First-principles data

At the LAK on r2SCAN geometries level, a Zn atom (bonded to 5 O; 3.73 Å from the defect) at interstitial H (charge +1; as a hydroxyl; nearest metals Zn at 2.3 Å, In at 2.6 Å, In at 2.6 Å, Zn at 2.6 Å and In at 3.0 Å) in amorphous In-Ga-Zn oxide (In:Ga:Zn = 4:2:3) (remark: such values missed their lab check; a learned potential made the glass; the structure isn't a minimum in HSE06; includes a lasting rearrangement of the glass) shows a ⁶⁷Zn quadrupole coupling C_Q (eQV_zz/h) of -14.3 MHz.
At the HSE06 on r2SCAN geometries level, a Zn atom (bonded to 4 O; 3.41 Å from the defect) at interstitial H (charge -1; as a hydroxyl; nearest metals Ga at 2.2 Å, Zn at 2.3 Å, Ga at 2.7 Å, Ga at 2.7 Å and In at 3.0 Å) in amorphous InGaZnO4 (remark: such values missed their lab check; a learned potential made the glass; metals trap two of the electrons, and in HSE06 such forms are almost never as stable as charge +1; the sign means little, as η is near 1) shows a ⁶⁷Zn quadrupole coupling C_Q (eQV_zz/h) of -25.5 MHz.
At the HSE06 on r2SCAN geometries level, a Zn atom (bonded to 4 O; 2.88 Å from the defect) at an O vacancy holding two H (charge +2; as one H on metal and a hydroxyl; the missing O was bonded to 4 In; nearest metals In at 2.0 Å, In at 2.2 Å, In at 2.3 Å, In at 2.5 Å and Ga at 3.5 Å) in amorphous mixed oxide of indium, gallium and zinc in the atomic proportions 3:1:2 (remark: such values missed their lab check; a learned potential made the glass; includes a lasting rearrangement of the glass) shows a ⁶⁷Zn quadrupole coupling C_Q (eQV_zz/h) of 36.2 MHz.
According to LAK on r2SCAN geometries, a Zn atom (bonded to 4 O at 1.90 to 1.99 Å) in amorphous Ga-Zn-O with Ga:Zn = 2:1 (defect-free, melt-quenched sample 1) (remark: such values missed their lab check; a learned potential made the glass) has a ⁶⁷Zn quadrupole coupling C_Q (eQV_zz/h) of 19.2 MHz.
At the r2SCAN meta-GGA level, a Zn atom (neighbours O at 1.97, 2.00 and 2.07 Å; H at 1.65 Å; nearest metal Zn at 2.67 Å; 1.65 Å from the defect) at interstitial H (charge -1; as H on metal; nearest metals Zn at 1.6 Å, In at 1.9 Å, Zn at 2.4 Å, Zn at 2.7 Å and In at 2.8 Å) in amorphous In-Zn-O with In:Zn = 1:1 (remark: such values missed their lab check; a learned potential made the glass; usually not the lowest form at this charge) shows a ⁶⁷Zn quadrupole coupling C_Q (eQV_zz/h) of 34.5 MHz and an electric field gradient asymmetry parameter of 0.36.
At the HSE06 on r2SCAN geometries level, a Zn atom (bonded to 4 O; 2.25 Å from the defect) at interstitial H (charge +1; as a hydroxyl; nearest metals Zn at 2.3 Å, Zn at 2.3 Å, In at 2.6 Å, Ga at 2.8 Å and In at 3.0 Å) in amorphous In-Ga-Zn oxide (In:Ga:Zn = 2:1:1) (remark: such values missed their lab check; a learned potential made the glass) shows a ⁶⁷Zn quadrupole coupling C_Q (eQV_zz/h) of -8.9 MHz.
According to LAK on r2SCAN geometries, a Zn atom (bonded to 5 O; 3.16 Å from the defect) at interstitial H (charge -1; as H on metal; nearest metals In at 1.8 Å, In at 1.9 Å, Zn at 2.2 Å, Zn at 2.9 Å and Zn at 3.2 Å) in amorphous mixed oxide of indium, gallium and zinc in the atomic proportions 1:1:2 (remark: such values missed their lab check; a learned potential made the glass; usually not the lowest form at this charge; includes a lasting rearrangement of the glass) has a ⁶⁷Zn quadrupole coupling C_Q (eQV_zz/h) of -6.6 MHz.
According to LAK on r2SCAN geometries, a Zn atom (bonded to 3 O and 1 H; to 4 O without the defect; 1.65 Å from the defect) at an O vacancy holding one H (charge -1; as H on metal; the missing O was bonded to 1 Ga and 2 Zn; nearest metals Zn at 2.0 Å, Zn at 2.0 Å, Ga at 2.1 Å, In at 2.6 Å and Ga at 3.3 Å) in amorphous mixed oxide of indium, gallium and zinc in the atomic proportions 5:1:3 (remark: such values missed their lab check; a learned potential made the glass; metals trap two of the electrons, and in HSE06 such forms are almost never as stable as charge +1) has a ⁶⁷Zn quadrupole coupling C_Q (eQV_zz/h) of 19.7 MHz.
According to r2SCAN meta-GGA, a Zn atom (bonded to 4 O at 1.93 to 2.04 Å) in amorphous mixed oxide of indium, gallium and zinc in the atomic proportions 1:2:1 (defect-free, melt-quenched sample 1) (remark: such values missed their lab check; a learned potential made the glass) has a ⁶⁷Zn quadrupole coupling C_Q (eQV_zz/h) of 33.7 MHz and an electric field gradient asymmetry parameter of 0.25.
According to LAK on r2SCAN geometries, a Zn atom (bonded to 4 O at 1.94 to 2.08 Å) (the higher in coupling of 2 such) in amorphous In-Zn-O with In:Zn = 1:3 (defect-free, melt-quenched sample 4) (remark: such values missed their lab check; a learned potential made the glass) has a ⁶⁷Zn quadrupole coupling C_Q (eQV_zz/h) of 28.3 MHz.
At the LAK on r2SCAN geometries level, a Zn atom (bonded to 5 O; 3.66 Å from the defect) at an O vacancy holding one H (charge -1; as H on metal; the missing O was bonded to 4 Zn; nearest metals Zn at 1.8 Å, Zn at 1.9 Å, Zn at 2.4 Å, Zn at 2.6 Å and Zn at 3.2 Å) in amorphous In-Zn-O with In:Zn = 1:5 (remark: such values missed their lab check; a learned potential made the glass; it may ionize in a larger cell; metals trap two of the electrons, and in HSE06 such forms are almost never as stable as charge +1) shows a ⁶⁷Zn quadrupole coupling C_Q (eQV_zz/h) of -13.2 MHz.
At the r2SCAN meta-GGA level, a Zn atom (with a share of the trapped electrons; neighbours O at 1.94, 1.95 and 1.99 Å; nearest metal Zn at 2.58 Å; 2.07 Å from the defect) at an O vacancy (charge 0; the missing O was bonded to 4 Zn; nearest metals Zn at 1.5 Å, Zn at 1.7 Å, Zn at 2.0 Å, Zn at 2.1 Å and Zn at 2.8 Å) in amorphous Ga-Zn oxide (Ga:Zn = 1:5) (remark: such values missed their lab check; a learned potential made the glass) shows a ⁶⁷Zn quadrupole coupling C_Q (eQV_zz/h) of 21.2 MHz and an electric field gradient asymmetry parameter of 0.43.
According to r2SCAN meta-GGA, a Zn atom (bonded to 4 O; 3.54 Å from the defect) at an O vacancy holding one H (charge +1; as H on metal; the missing O was bonded to 1 In, 1 Ga and 1 Zn; nearest metals Ga at 2.0 Å, Zn at 2.3 Å, In at 2.7 Å, Zn at 3.3 Å and Zn at 3.5 Å) in amorphous In-Ga-Zn oxide (In:Ga:Zn = 1:3:6) (remark: such values missed their lab check; a learned potential made the glass; includes a lasting rearrangement of the glass) has a ⁶⁷Zn quadrupole coupling C_Q (eQV_zz/h) of 22.2 MHz and an electric field gradient asymmetry parameter of 0.31.
At the r2SCAN meta-GGA level, a Zn atom (bonded to 5 O; 3.20 Å from the defect) at interstitial H (charge -1; as H on metal; nearest metals In at 1.8 Å, Zn at 2.2 Å, Zn at 2.5 Å, Zn at 3.2 Å and In at 3.3 Å) in amorphous In-Ga-Zn oxide (In:Ga:Zn = 5:1:6) (remark: such values missed their lab check; a learned potential made the glass; usually not the lowest form at this charge) shows a ⁶⁷Zn quadrupole coupling C_Q (eQV_zz/h) of -21.9 MHz and an electric field gradient asymmetry parameter of 0.17.
According to HSE06 on r2SCAN geometries, a Zn atom (bonded to 4 O; to 5 O without the defect; 3.13 Å from the defect) at interstitial H (charge -1; as H on metal; nearest metals Ga at 1.6 Å, Ga at 2.0 Å, Zn at 2.6 Å, Zn at 3.1 Å and In at 3.3 Å) in amorphous mixed oxide of indium, gallium and zinc in the atomic proportions 2:1:3 (remark: such values missed their lab check; a learned potential made the glass; usually not the lowest form at this charge) has a ⁶⁷Zn quadrupole coupling C_Q (eQV_zz/h) of 47.8 MHz.
At the HSE06 on r2SCAN geometries level, a Zn atom (neighbours O at 1.96, 2.04 and 2.35 Å; H at 1.60 Å; nearest metal Ga at 2.64 Å; 1.6 Å from the defect) at an O vacancy holding one H (charge -1; as H on metal; the missing O was bonded to 1 Ga and 3 Zn; nearest metals Ga at 1.5 Å, Zn at 1.7 Å, Zn at 1.8 Å, Zn at 2.0 Å and Ga at 3.3 Å) in amorphous Ga-Zn-O with Ga:Zn = 1:1 (remark: such values missed their lab check; a learned potential made the glass; metals trap two of the electrons, and in HSE06 such forms are almost never as stable as charge +1) shows a ⁶⁷Zn quadrupole coupling C_Q (eQV_zz/h) of -28.5 MHz and an electric field gradient asymmetry parameter of 0.68.